When the reaction Ru(CH3CH)Cp(CO)2* → RuCp(CO)2* + CH3CH* on Ru(10-11) is calculated with harmonic transition-state theory on rev-vdW-DF2 (remark: this method missed its lab check on barriers; the barrier may be far too high, as the path may not begin at the reactant's lowest pose), the log10 of the rate constant of the forward reaction in s⁻¹ at 200 °C is 7.4, the log10 of the rate constant of the forward reaction in s⁻¹ at 300 °C is 8.4, the log10 of the rate constant of the forward reaction in s⁻¹ at 400 °C is 9.1 and the log₁₀(k_−1/s⁻¹), reverse step, per site with θ = 1 for each reacting adsorbate, T = 300 °C is 3.1. We ran harmonic transition-state theory on RPBE//rev-vdW-DF2 on the dissociation of adsorbed MoO(CH2CHCH2) into adsorbed Mo(CH2CHCH2) and O on Mo(110) and found that its log10 of the rate constant of the forward reaction in s⁻¹ at 200 °C is 4.8, its log10 of the rate constant of the forward reaction in s⁻¹ at 300 °C is 6.3, its log10 of the rate constant of the forward reaction in s⁻¹ at 400 °C is 7.4 and its log₁₀(k_−1/s⁻¹), reverse step, per site with θ = 1 for each reacting adsorbate, T = 300 °C is 7.7. We ran harmonic transition-state theory on rev-vdW-DF2 on the dissociation of adsorbed CH2CHCCHCHCHC into adsorbed CHCHCCHCHCHC and H on Rh(111) (remark: this method missed its lab check on barriers) and found that its log10 of the rate constant of the forward reaction in s⁻¹ at 200 °C is 9.5, its log10 of the rate constant of the forward reaction in s⁻¹ at 300 °C is 10.1, its log10 of the rate constant of the forward reaction in s⁻¹ at 400 °C is 10.5 and its log₁₀(k_−1/s⁻¹), reverse step, per site with θ = 1 for each reacting adsorbate, T = 300 °C is 8.1.